MnRb2BrCl5 (space group I4mm, tetragonal)
functional: r2SCAN+U+rVV10
first-neighbor distance r(Mn–Cl): 2.29 Å
first-neighbor distance r(Mn–Br): 2.46 Å
first-neighbor distance r(Rb–Cl): 3.48 Å

Tl3Ce3NpS8 (space group R-3m)
functional: r2SCAN+rVV10
first-neighbor distance r(Np–S): 2.72 Å
first-neighbor distance r(Ce–S): 2.84 Å
first-neighbor distance r(Tl–S): 3.24 Å

Lu5Ir4Ge10 (space group P4/mbm)
functional: DFT (r2SCAN)
Ge–Ge nearest-neighbor distance: 2.43 Å
first-neighbor distance r(Ir–Ge): 2.44 Å
first-neighbor distance r(Lu–Ge): 2.87 Å

SnPd2 (space group P63/mmc, hexagonal)
functional: DFT (r2SCAN)
first-neighbor distance r(Pd–Sn): 2.61 Å
Pd–Pd nearest-neighbor distance: 2.84 Å

CuNiI4 (space group C2)
functional: r2SCAN+U+rVV10
first-neighbor distance r(Cu–I): 2.56 Å
first-neighbor distance r(Ni–I): 2.57 Å

SrCa3Pt (space group C2)
functional: DFT (r2SCAN)
first-neighbor distance r(Ca–Pt): 2.81 Å
first-neighbor distance r(Sr–Pt): 2.94 Å

Mg3Pd12Sn (space group P4/mmm)
functional: DFT (r2SCAN)
first-neighbor distance r(Mg–Pd): 2.77 Å
Pd–Pd nearest-neighbor distance: 2.77 Å
first-neighbor distance r(Pd–Sn): 2.80 Å

Pt4HfMgSi2 (space group Amm2, orthorhombic)
functional: DFT (r2SCAN)
first-neighbor distance r(Pt–Si): 2.42 Å
first-neighbor distance r(Mg–Si): 2.73 Å
first-neighbor distance r(Hf–Si): 2.78 Å

Co7Dy2B3 (space group P6/mmm, hexagonal)
functional: DFT (r2SCAN)
first-neighbor distance r(Co–B): 2.04 Å
Co–Co nearest-neighbor distance: 2.41 Å
first-neighbor distance r(Dy–Co): 2.87 Å

SrRh2GeP (space group I4mm)
functional: DFT (r2SCAN)
first-neighbor distance r(Rh–P): 2.32 Å
first-neighbor distance r(Rh–Ge): 2.46 Å
first-neighbor distance r(Sr–P): 3.28 Å

In5Pt2Ca (space group Immm, orthorhombic)
functional: DFT (r2SCAN)
first-neighbor distance r(Pt–In): 2.66 Å
first-neighbor distance r(Ca–Pt): 3.36 Å

C12H16Cl2N4O5 (space group P-1)
functional: r2SCAN+rVV10
first-neighbor distance r(H–O): 0.98 Å
first-neighbor distance r(H–N): 1.01 Å
first-neighbor distance r(C–H): 1.08 Å
first-neighbor distance r(C–O): 1.22 Å
first-neighbor distance r(C–N): 1.32 Å
C–C nearest-neighbor distance: 1.37 Å